compound & system & functional & largest ∠Cl–Ru–O [°] \\
\hline
gaseous RuCl3(OH)⁺ & doublet, cation of: trichloro(hydroxo)ruthenium & ωB97X-D3(BJ) & 113 \\